When BaGeS3 [P21/c] (gap: HSE06, wavelength: 589, thickness: 500) is calculated with r2SCAN with independent particles and HSE06's gap, where absorption reaches 1 per μm (remark: by direct transitions alone, 0.20 eV above the indirect gap), the photon energy at α = 1 × 10⁴ cm⁻¹ is 3.74 eV.
We ran Boltzmann equation in r2SCAN+U on Gd3FeO6 [Cmc21] and found that its relative contribution of phonon coherences to the lattice thermal conductivity at 300 K (BTE, r2SCAN+U) is 8.00 % and its mode-averaged phonon linewidth normalized by frequency at 300 K in r2SCAN with a Hubbard U correction is 2.1 %.
We ran r2SCAN on CaPt3Ge [P4mm] and found that its average volume per atom is 18.5 Å3/atom.
When CuCdAlTe3 [C2221] (temperature: 600, bands: hse06, carriers: electrons, doping: 19) is calculated with AMSET without the carriers' screening of phonons (r2SCAN's bands fitted to HSE06's, with spin-orbit coupling), the S (AMSET, ne = 10¹⁹ cm⁻³, T = 600 K) is -153 μV K⁻¹, the n-type PF_max at 600 K (AMSET, best axis) is 7.0 μW/(cm K²) and the AMSET n-type PF_best/PF_worst at 600 K and the optimal doping for the best axis is 1.2.
When LiMnTiO4 [P4322] is calculated with r2SCAN, the heat of formation is -2.67 eV atom⁻¹.
We ran Boltzmann equation in r2SCAN on LiScVO4 [Imma] (remark: without scattering by spins) and found that its κL,max/κL,min at 300 K (r2SCAN, BTE) is 1.27, its minimum principal component of κph(300 K) from the BTE at the r²SCAN level is 6.28 W m-1 K-1 and its r2SCAN BTE lattice thermal conductivity at 300 K, averaged over x, y and z is 7.22 W m-1 K-1.
When ScIn(BO3)2 [R-3] is calculated with r2SCAN, the heat of formation is -2.78 eV atom⁻¹.
When Y4SnTe3 [Cmmm] (wavelength: 300, thickness: 10) is calculated with r2SCAN, the minimum ħω_p over polarizations is 4.37 eV, the second-highest principal plasma energy divided by the highest is 0.97, the power reflection coefficient at 300 nm is 32 %, the LSPR quality factor −ε′/ε″ (λ = 300 nm) is 0.00, the lightness index L* is 64 and the a* (redness/greenness) is -2.
We ran Boltzmann equation in r2SCAN+U, with Rb's mass set to 39.1 on elpasolite Rb2NaCuF6 (temperature: 300, mass of: Rb, mass: 39.1) and found that its mean relative phonon linewidth at 300 K (BTE, r2SCAN+U, one element's mass changed) is 4.05 %, its off-diagonal fraction of the phonon thermal conductivity at 300 K in an r2SCAN+U BTE calculation with the mass of one atomic species changed is 8.73 %, its ratio of four-phonon to total scattering for heat-transporting modes at T = 300 K in an r2SCAN+U BTE calculation with the mass of one atomic species altered is 14.4 % and its phonon mean free path at 50% cumulative lattice thermal conductivity at 300 K (BTE, r2SCAN+U, one element's mass changed) is 17.2 nm.
When Al4GeO8 [C2/m] is calculated with Slack's formula on r2SCAN's elastic constants, the lattice thermal conductivity estimated with the Slack equation at 300 K is 21.0 W m-1 K-1.
We ran rev-vdW-DF2 on YSe3 [Cmcm] and found that its average volume per atom is 23.2 Å3/atom.
When chalcopyrite lithium selenogallate is calculated with derived from AMSET without the carriers' screening of phonons (r2SCAN's bands fitted to HSE06's, with spin-orbit coupling), and from the phonons' Boltzmann equation (r2SCAN+rVV10), the peak p-type ZT at 600 K with the lattice thermal conductivity scaled from 300 K is 0.096.
When SrBi2O6 [P-31m] is calculated with r2SCAN's bands fitted to HSE06's (with spin-orbit coupling), the Eg of the adopted band structure in HSE06 with spin-orbit interaction is 2.84 eV.
We ran r2SCAN on Mg2VRh5B2 [P4/mbm] and found that its ρ_calc is 8.31 g/cc, its energy above the convex hull of competing phases is 4 meV atom⁻¹, its E_coh is 5.35 eV atom⁻¹ and its total DOS at the Fermi energy is 0.27 per eV per atom.
We ran PBEsol on Sc3RhSi3 [Pnma] and found that its net spin moment is 0.00 μ_B/atom.
When LaZr9O20 [P1] is calculated with r2SCAN, the modulus of elasticity in shear is 74 GPa and the Young's modulus is 197 GPa.
When CuGaGeTe4 [I-4] is calculated with r2SCAN, the computed Kane energy parameter of the lowest vertical band-to-band transition is 3.59 eV.
We ran HSE06 on MgHg2CdSe4 [I-42m] and found that its net spin moment is 0.00 μ_B/atom.
When a (10-3)-oriented surface of Sn2P2Se6 (tin hexaselenohypodiphosphate) [Pc] is calculated with r2SCAN+rVV10, the surface energy per unit area is 0.31 J/m2.
We ran HSE06 on PbAl2O4 (lead aluminate) [Ama2] and found that its computed smallest direct gap is 5.32 eV, its computed band gap including spin-orbit coupling is 5.07 eV, its ρ_calc is 5.38 g/cc and its energy above the convex hull of competing phases is -5 meV atom⁻¹. Experimentally, PbAl2O4 (P21) has a density of 5640 kg/m³.
When Sr2La2O5 [Cmce] (temperature: 300) is calculated with HSE06, the component of the lattice thermal conductivity tensor along c at 300 K (DFT-HSE06, BTE) is 2.05 W m-1 K-1.
When InGeSe3 [P-31m] is calculated with r2SCAN+rVV10, the maximum acousto-optic figure of merit M2 for longitudinal waves is 1277.4 10⁻¹⁵ s³/kg, the max. Brillouin FOM (n⁷p²/ρv) is 3734 10⁻⁹ m² s/kg, the mean refractive index change per unit pressure is 74.56 10⁻³ per GPa and the max. stress optical coefficient (SOC) is 107.52 per TPa.
We ran a model fitted to full electron-phonon transport (PBEsol, on bands fitted to HSE06's) on MgHfN2 [I41/amd] and found that its maximum n-type power factor (direction-averaged, from a model fitted to full matrix elements) is 11 μW/(cm K²).
We ran DD-r2SCANH with spin-orbit coupling on chalcopyrite BeGeAs2 and found that its computed band gap is 1.21 eV.